First-principles data

| formula | case | theory | remark | E_vac at the face with positive polarisation charge referenced to E_vac at the face with negative polarisation charge [eV] | Δ(E_vac − E_VBM) relative to the bare film (bulk VBM, mean of the two faces) [eV] |
|---|---|---|---|---|---|
| isolated slab with 8 metal-atom layers built from bulk ferroelectric Pca21 HfO2 in the (101) orientation | polar axis [001], NH occupying surface O sites at a coverage of 3 per 36 Å² on each face | HSE06 on r2SCAN+rVV10 geometries | not checked against measurements; it may have no barrier to the lower form; sensitive to the arrangement of H; only metastable | -1.97 | -0.92 |